Sr-site-substituted SrZrO₃ in the perovskite structure (2 Ca per 8 f.u.), one special quasirandom structure, stress-free geometry, space group P21/m, pseudocubic a ≤ b ≤ c, mechanically clamped single domain at 0 K by DFT-LDA (remark: the same calculation in r2SCAN+rVV10 missed its lab check) => mean static relative permittivity 33.5, static dielectric constant ε0 in the a direction 38.6, b-axis static k value 33.3, static permittivity parallel to the c axis 28.6
reaction CHCHCCH* + O* → CHCCHC* + OH* on the Ir(211) surface by harmonic transition-state theory on rev-vdW-DF2 (remark: this method missed its lab check on barriers) => log10 of the forward rate constant in s⁻¹ at 200 °C, per site at unit coverages 0.5, log10 of the forward rate constant in s⁻¹ at 300 °C, per site at unit coverages 2.7, log10 of the forward rate constant in s⁻¹ at 400 °C, per site at unit coverages 4.3, log10(k_rev/s⁻¹) at 300 °C, per site at unit coverages 4.5
gas-phase dissociative electron attachment e⁻ + SnMe3 → SnMe2 + CH3⁻ by ωB97M-V//ωB97X-D3(BJ) (remark: not checked against measurements) => thermochemical threshold at 0 K 1.61 eV
amorphous In-Ga-Zn oxide (In:Ga:Zn = 1:1:4), O atom (bonded to 4 Zn at 1.92 to 2.07 Å), defect-free, quenched sample 4 by DFT (r2SCAN) (remark: such values missed their lab check; a learned potential made the glass) => electric quadrupole coupling constant C_Q of the O-17 nucleus 1.23 MHz, electric field gradient asymmetry parameter 0.28
gaseous MgI2⁻, doublet, anion of: magnesium diiodide by ωB97X-D3(BJ) => Mg(center)–I(ligand) distance 2.672 angstrom, θ(I–Mg–I) 115 deg
Si–Cl bond rupture by F⁻(aq) in the post-halogen-etch silicon model cluster Si(SiH₃)₃–Cl, 1 further explicit water, etchant at 1 mol/L, associative path by ωB97M-V/SMD//B3LYP-D4 (remark: this method missed its lab check; with so few waters the separated reactants lie too high, so the etchant seems too reactive) => reactant complex (RC) electronic energy relative to infinitely separated reactants -25.7 kJ mol⁻¹, E_elec rel. to isolated reactants (INT, adduct) -115.0 kJ mol⁻¹, electronic energy change from the isolated reactants to the product complex -121.9 kJ mol⁻¹
HfO2 (space group Pca21), N on O's site, charge 0, spin 1/2, on the O site with 3 Hf at a mean 2.10 Å, about C1 symmetry, nucleus: Hf with 6 O at 2.04 to 2.23 Å and 1 N at 2.18 Å, 2.18 Å from the atom with the most spin by r²SCAN on HSE06 geometries (remark: the electron may be partly the host's own) => spin-up minus spin-down electron count in the atom's Voronoi cell -0.007 electrons
interstitial Al in amorphous ZrSiO₄, +1 charge state, average over supercells by PBEsol on r²SCAN geometries (remark: not checked against measurements; a learned potential made the glass; charge or spin leaves the guest in some cells; an electronic state is unsure) => overall barrier to travel 10 Å from the most stable position 3.40 eV
pristine platinum (111) surface, one impact of a neutral 4 eV Xe atom, incident angle 45° (0° = normal), undeflected path 1.69 Å from one Pt and 0.41 Å from a second, both in the top layer, sample at 0 K, depths referenced to the topmost host atom, negative outward by r²SCAN molecular dynamics (remark: one trajectory, not a mean) => kinetic energy of the target slab 467 fs into the simulation 0.41 eV
gaseous ZrCp(NMe2), name: (cyclopentadienyl)(dimethylamido)zirconium by ωB97M-V without VV10//ωB97X-D3(BJ) (remark: not checked against measurements) => static isotropic electronic polarizability α_iso 23.3 Å³
V_O filled by two H in amorphous In₂O₃ by DFT (r2SCAN) (remark: a learned potential made the glass; not checked against measurements; in r2SCAN it would probably ionise first at some sites) => s.d. among sites of the barrier for the easiest single hop taking two metal-bound hydrogen atoms to one metal-bound hydrogen atom and an OH group (defect charge 0) 0.25 eV, σ(Ea,min) over sites for a single metal-to-metal H hop, q = 0 0.48 eV
one Nb atom on a substrate-free 1T-PtS₂ single layer with an isolated S vacancy in the upper atomic plane of S, adatom arriving from the upper side, at its relaxed position, 47-atom periodic layer by HSE06+rVV10 on r²SCAN+rVV10 geometries => highest occupied eigenvalue aligned to the electrostatic vacuum potential on the atom's side -6.27 eV, LUMO energy relative to the vacuum level on the atom's side -4.22 eV
dissociation of gaseous GeCl₂(OH)₂⁻ into GeCl₂(OH) and OH⁻ by ωB97M-V//ωB97X-D3(BJ) (remark: not checked against measurements) => D(0 K) 3.87 eV
cubic BAs (space group F-43m), interstitial W by DFT (r2SCAN) => net atomic charge of W from Bader analysis, defect charge state +2 0.79 e, net atomic charge of W from Bader analysis, defect charge state +1 0.71 e, net atomic charge of W from Bader analysis, defect charge state 0 0.62 e
yttrium aluminum garnet (Y₃Al₅O₁₂), substitutional Ga on the Al site, Wyckoff position 24d, coordinated by 4 O at an average distance of 1.77 Å by hybrid DFT (HSE06) (remark: this charge state isn't settled) => nearest-neighbour Ga–O distance, charge state 0 1.84 angstrom, Ga dopant offset from the lattice site at q = 0 0.00 angstrom
the aqueous cleavage of the Si-O bond of Si(OSiH3)2(OH)-OSiH3 (a cluster model of SiO2) by water (helped by ethylenediamine), 3 further explicit waters, etchant at 1 mol/L, associative path by ωB97M-V/SMD//B3LYP-D4 (remark: this method missed its lab check; the change with temperature is unreliable) => Δ‡G at 80 °C (greatest increase from the reactants or any preceding local minimum) 60.4 kJ mol⁻¹, log10 of the Eyring rate constant per bond (s⁻¹) at 80 °C and 1 M etchant 3.9